DFT results

Calculations on HgZnTe2 in P-4m2, no. 115 with DFT (PBE) yield a calculated band-gap energy of 0.00 eV.
Calculations on Al2PAs in R3m, no. 160 (-1.5% uniaxial strain along [0001]) with PET-OMAD-S (machine-learned potential) yield a volume of 21.5 Å³/atom.